First-principles data

When the reaction [C2H3O2]* + WCl5 → Cl* + [C2H3O2]WCl4* at a full inhibitor layer of acetic acid (bound by AcOH + OH* → C2H3O2* + H2O; 5.4 per nm²) on a-Al2O3 with an OH site density of 7.2 sites/nm² (10 Pa gas pressure, 1.11 nm² cell) is calculated with transition-state theory on optB88-vdW//r2SCAN+rVV10 (remark: not checked against measurements; from a constrained structure, not a true saddle; one patch of a glass that a learned potential made; other bonds change too; the reference layer relaxed to a lower form; the slab has a lower form; with estimated vibrations), the log kb (base 10, backward reaction, s⁻¹) at 400 °C is 3.5.
When C6H13NO4(aq) ⇌ H⁺(aq) + C6H12NO4⁻(aq) (ligand, in any protonation state: bicinate) is calculated with ωB97M-V/SMD//B3LYP-D4 with 12 explicit outer waters (remark: the method's mean absolute error on like measurements is 1.1 log units), the dissociation constant (pKa, 25 °C) is 8.7 and the standard free energy of reaction (ΔG°_r, 25 °C) is 49.5 kJ mol⁻¹.
We ran scalar-relativistic r2SCAN on the isolated neutral Be–W diatomic system (lowest state found, φ defined by V(r) = (Z_1Z_2e²/4πε_0r)φ(r)) (remark: not checked against measurements) and found that its screening function Φ(R = 0.45 Å) is 0.0685, its screening function Φ(R = 0.5 Å) is 0.0555 and its screening function Φ(R = 0.6 Å) is 0.0376.
When the aqueous equilibrium [Ru(OH)4(H2O)2] + HF ⇌ [RuF(OH)3(H2O)2] + H2O is calculated with LC-ωPBE-D3(BJ)/SMD//B3LYP-D4 with no outer waters (remark: not checked against measurements, and ωB97M-V/SMD's mean absolute error on binding constants is 8.1 log units), the log_10 K (25 °C) is 8.3.
We ran optB88-vdW//rev-vdW-DF2 on the formation of Al(CH3CH(CH2)CH3)2* and Me-amd* from Al(CH3CH(CH2)CH3)2(Me-amd)* on a CoAl(110) slab terminated by aluminum and cobalt (Me-amd: N,N'-dimethylacetamidinate) (remark: the same calculation in rev-vdW-DF2 missed its lab check) and found that its apparent activation energy relative to the gas-phase reactant is -2.02 eV.
We ran r2SCAN-D4//ωB97X-D3(BJ) on the gas-phase dissociative ionization e⁻ + HfCp2Cl2 → HfCpCl2⁺ + Cp + 2 e⁻ (remark: not checked against measurements) and found that its thermodynamic threshold energy at 0 K is 10.53 eV.
When 4H-SiC (P63mc) with Bi on 2.78% of the C sites (1.3×10²¹ cm⁻³) (periodic array of neutral dopants, site beside 4 Si (hexagonal), at the undoped r2SCAN lattice, site symmetry 3m, no spin-orbit coupling) is calculated with HSE06 on r2SCAN geometries (remark: not checked against measurements; another form is close in energy, and other methods may prefer it; dopant states pin the Fermi level, so the carrier count is an estimate; the valence band edge is ill-defined), the change in energy with doping of the lowest level split from the top of the valence band, for majority spin is -0.251 eV, the spectral weight (SW) of the lowest-energy majority-spin level arising from VBM splitting is 69 %, the energy shift on doping of the second-lowest component of the split valence band maximum in the majority-spin channel is 0.977 eV and the spectral weight of the 2nd-lowest sublevel of the split VB edge for majority spin is 24 %.
We ran r2SCAN on an H atom (neighbours Ga at 1.67 Å (which has 3 O), In at 1.97 Å (5 O); nearest O at 2.71 and 2.73 Å) at an O vacancy holding one H (charge -1; as H on metal; the missing O was bonded to 2 In and 2 Ga; nearest metals Ga at 2.0 Å, In at 2.2 Å, In at 2.4 Å, Ga at 2.5 Å and Ga at 3.3 Å) in amorphous In-Ga oxide (In:Ga = 3:1) (remark: such values missed their lab check, which had only other elements; a learned potential made the glass; it may ionize in a larger cell; metals trap two of the electrons, and in HSE06 such forms are almost never as stable as charge +1; includes a lasting rearrangement of the glass) and found that its ²H NMR quadrupolar coupling parameter C_Q is 0.069 MHz and its asymmetry parameter of the nuclear quadrupole interaction is 0.27.
When two H at a single O vacancy site in amorphous Ga Zn oxide with Ga and Zn in the atomic ratio 1:5 (mean of the values at the individual sites) is calculated with r2SCAN (remark: a learned potential made the glass; not checked against measurements), the minimum single-hop migration barrier of H among metal sites, q = 0 is 0.65 eV, the minimum activation barrier for one-step conversion of two M–H bonds to one M–H bond and one O–H bond at charge 0 is 1.86 eV and the lowest energy barrier for two metal-bonded hydrogen atoms to combine into H2 in a single hop (charge state 0) is 1.75 eV.
When the Y⁺ + S + 2e⁻ channel of gas-phase YS electron ionization is calculated with ωB97M-V//ωB97X-D3(BJ) (remark: not checked against measurements; a ground state's spin is unsure; spin-contaminated), the thermodynamic threshold energy at 0 K is 11.30 eV.
When B on S's site in free-standing monolayer 1T-HfS2 is calculated with HSE06 (remark: depends on the cell's size; one charge is never the lowest in HSE06 (negative U); such values missed their lab check), the transition level ε(0/-) measured from the VBM is 2.20 eV, the transition level ε(0/-) measured down from the CBM is -0.01 eV and the position of the 0/-1 defect transition level relative to E_vac is -4.86 eV.
We ran r2SCAN on an O atom (bonded to 1 In and 3 Zn; 3.04 Å from the defect) at an O vacancy holding one H (charge +1; as H on metal; the missing O was bonded to 1 Ga and 3 Zn; nearest metals Zn at 1.8 Å, Zn at 1.9 Å, Zn at 2.6 Å, Ga at 3.0 Å and In at 3.4 Å) in non-crystalline InGaZnO4 (remark: not checked against measurements; a learned potential made the glass; without the cell's charged background, about 0.2 eV higher per unit of positive charge; with the core hole its sign may differ) and found that its initial-state ΔBE(O 1s) vs. the O mean in the defect-free film is 0.22 eV and its change in the atom's initial-state O 1s binding energy on introducing the defect is 0.14 eV.
When a Si atom (bonded to 4 O at 1.61 to 1.64 Å; 1.9 Å into the amorphous SiO2 from the interface) in a stack of amorphous SiO2 on monolayer MoS2 is calculated with HSE06 ΔSCF on HSE06+D3(BJ) geometries (remark: atoms' shifts narrowly missed their lab check; one small model of the interface; the frozen core made Si's shifts 12% too large in test molecules), the Si 2p binding energy shift relative to the average inside the amorphous SiO2 is -0.39 eV.
When the (110) surface plane of Mo3Si (trimolybdenum silicide) in No. 223 (outer planes as cut: Si2/Mo2/Mo2/Mo2 at depths of 0.0/0.9/1.7/2.6 Å) is calculated with optB88-vdW//rev-vdW-DF2 (remark: not checked against measurements), the surface energy γ (at mid-range chemical potentials) is 2.09 J m-2.
When CH3CH2CH3* → CH3CH2CH2* + H* on Ni(111) is calculated with RPBE//rev-vdW-DF2 (remark: not checked against measurements), the energy of reaction with all species adsorbed separately is 0.66 eV.
When the reaction Si-O + H2 → Si-H + H-O of one molecule with one Si-O bond in amorphous SiOCN containing 11 atomic percent hydrogen (modeled as Si40O40N18C10H14) (molecule in place ahead of cleavage of one typical 1.62 Å bond, between the attacked Si center with 3 O and 1 N ligands and a leaving O shared by 2 Si at an angle of 120 degrees) is calculated with r2SCAN+rVV10 (remark: the glass is a bond-switching model), the internuclear distance r between the attacked silicon and the leaving oxygen is 1.62 Å, the d(Si–H) between the attacked atom and the attacking atom from the molecule is 4.14 Å, the distance d(H–H) between the molecule's attacking atom and the atom being transferred is 0.75 Å and the distance of the transferred hydrogen atom from the leaving oxygen atom is 3.54 Å.